## Ta2CN(110) slab (Cmc2_1), 8.2 Å thick film
rev-vdW-DF2 results
average DOS within approximately ±0.2 eV of the Fermi level: 0.431 states/eV per atom

## CuAg5Mg2 (Pbam), Zn-on-Mg substitution, 1 of 8 replaced
r2SCAN meta-GGA results
substitution energy: 0.41 eV

## Zn7CdS7Se (P3m1), P-on-Se substitution, 1 of 4 replaced
PET-OMat-S (machine-learned potential) results
substitution energy: 1.48 eV

## monoclinic ZrO2 (P21/c), Ni substituting for Zr, 1 in 8
DFT (PBEsol) results
substitution energy: 10.18 eV

## Ti6Rb2O13 (C2/m), neutral O vacancy defect (site 3 of 7), 42 atoms/cell
RS-DDH results
theoretical largest energy gap near the Fermi level: 2.819 eV
theoretical HOMO-LUMO energy gap ΔEHL: 1.318 eV
net μ_spin per cell: 2 μ_B
largest atomic spin magnetic moment: 0.506 μ_B

## CuPtTi2 (P4/mmm), neutral interstitial C, 32-atom simulation cell, with respect to the elemental phases
DFT (PBEsol) results
energy of formation: -0.20 eV

## Ta2Se (P4/nmm), Au substituting for Ta (14-fold site), 1 in 16
r2SCAN+D3(BJ) results
average DOS within approximately ±0.4 eV of the Fermi level: 0.567 states/eV per atom

## Ni3CoFe3(11-20) slab (R3m), 3.7 Å thick film
DFT (PBEsol) results
surface formation energy: 2.67 J m⁻²

## Sc2Zn2O5 (P-3m1), (10-10) surface, 5.5 Å film
r2SCAN+D3(BJ)-ATM results
surface formation energy: 1.07 J m⁻²

## β-BeO, Rh-on-Be substitution, 1 of 16 replaced
MS0 results
remark: doubtful: it includes the strain energy of another functional's geometry
substitution energy: 8.93 eV

## CaRhGa3 (I4mm), Al substituting for Ga (8-fold site), 1 in 15
r2SCAN+SOC results
average DOS within approximately ±0.4 eV of the Fermi level: 0.447 states/eV per atom

## Al2NiPtTi2 (P-6m2)
AM05 results
average DOS within approximately ±0.4 eV of the Fermi level: 0.821 states/eV per atom

## AlNiTi2(100) slab (I4/mmm), 4.1 Å thick film
r2SCAN meta-GGA results
surface formation energy: 1.87 J m⁻²

## Mg2SeI2 (P-3m1)
SevenNet-l3i5+D3(BJ) (machine-learned potential) results
atomic volume: 27.9 Å^3/atom

## delta′-Ti2N, Cd-on-Ti substitution, 1 of 20 replaced
PET-MAD-S 1.6 (machine-learned potential) results
substitution energy: 3.41 eV

## GaMo2C MAX phase, F-on-C substitution, 1 of 8 replaced
BEEF-vdW results
remark: doubtful: it includes the strain energy of another functional's geometry
substitution energy: 0.61 eV

## HgInAsSe (R3m)
DFT-LDA results
theoretical HOMO-LUMO energy gap ΔEHL: 0.000 eV

## Ba3MnN3 (P63/m), (0001) surface, 5.4 Å film
r2SCAN meta-GGA results
average nearest-neighbor distance: 2.114 Å
slab thickness between the outermost nuclei: 2.948 Å
shortest interatomic distance d_min: 1.673 Å

## SnGeTe2 (Pmc21), sheet, 1 layer
MGGAC results
remark: doubtful
ionization potential (IP): 4.37 eV

## VNb3Ti4N8 (Cm), Mo-on-Ti substitution (site 3 of 4), 1 of 12 replaced
PET-OMat-S (machine-learned potential) results
substitution energy: 3.11 eV

## Ru2Ag3LiO6(010) slab (C2/m), 8.9 Å thick film
r2SCAN meta-GGA results
surface formation energy: 1.51 J m⁻²

## Zn2AgPd8, (010) slab, about 10 Å thick, orientation given in the ordered crystal's axes, with gold in place of the outermost palladium
DFT (PBEsol) results
workfunction: 5.14 eV

## BaCaCdPBi (Cmc2_1)
GLLB-SC results
hole conductivity effective mass (directional harmonic mean): 0.158 mₑ

## CuLaS2(11-20) slab (P3m1), 6.1 Å thick film
r2SCAN meta-GGA results
theoretical minimum vertical band gap: 1.834 eV